First-principles data

Compound; Space group; System; Method; Result
NbScLaNaO6; C2/m, No. 12; +2% [100] uniaxial strain; r2SCAN meta-GGA; "d_max from Sc to its first coordination shell 2.140 Å; mean lateral strain ε_lat -0.428 %"
ScB2N3; Cm, No. 8; +0.5% equibiaxial strain in (001); DFT (PBE); "d_max from Sc to its first coordination shell 2.117 Å; out-of-plane strain normal to (001) -0.233 %"
Ga2ZrSc; Pmmm, No. 47; +1% equibiaxial strain in (001); DFT (PBEsol); "d_max from Sc to its first coordination shell 3.074 Å; out-of-plane strain normal to (001) -1.143 %"
Sc2O3; C2/m; -1.2% uniaxial strain along [001]; r2SCAN meta-GGA; "d_max from Sc to its first coordination shell 2.363 Å; mean lateral strain ε_lat 0.276 %"
Sc2In3AlN6; Pmm2; -; DFT (PBEsol); d_max from Sc to its first coordination shell 2.282 Å
Sc2BiFeO6; Cm; -1% biaxial strain in the (001) plane; DFT (PBEsol); "d_max from Sc to its first coordination shell 2.093 Å; out-of-plane strain normal to (001) 0.615 %"
AlSc2N3; Immm, No. 71; +1% equibiaxial strain in (001); r2SCAN meta-GGA; "d_max from Sc to its first coordination shell 2.250 Å; out-of-plane strain normal to (001) -0.403 %"
GeSc2Se2Te2; Imm2, No. 44; +1% [010] uniaxial strain; DFT (PBEsol); "d_max from Sc to its first coordination shell 2.909 Å; mean lateral strain ε_lat -0.095 %"
In2Sc2YN5; Imm2, No. 44; -2% equibiaxial strain in (001); r2SCAN meta-GGA; "d_max from Sc to its first coordination shell 2.294 Å; out-of-plane strain normal to (001) 1.193 %"
ordered Sc0.5In0.5N; C2/m, No. 12; -0.8% equibiaxial strain in (001); DFT (PBE); "d_max from Sc to its first coordination shell 2.321 Å; out-of-plane strain normal to (001) 0.658 %"
Ta2ScLuO8; P2, No. 3; -0.75% equibiaxial strain in (001); DFT (PBEsol); "d_max from Sc to its first coordination shell 2.169 Å; out-of-plane strain normal to (001) 0.587 %"
scandium sesquitelluride; C2/c, No. 15; -; DFT (PBEsol); d_max from Sc to its first coordination shell 3.043 Å
ScTaO4; P-1; -; DFT (PBEsol); d_max from Sc to its first coordination shell 2.226 Å
ordered ScGe0.5Si0.5; Amm2, No. 38; -; DFT (PBEsol); d_max from Sc to its first coordination shell 2.982 Å
Sc4TiN4P; Cm; -4.5% biaxial strain in the (100) plane; DFT (PBEsol); "d_max from Sc to its first coordination shell 2.440 Å; out-of-plane strain normal to (100) 2.314 %"
Au2Sc2O3Se3; C2, No. 5; -1% [100] uniaxial strain; DFT (PBEsol); "d_max from Sc to its first coordination shell 1.942 Å; mean lateral strain ε_lat 0.532 %"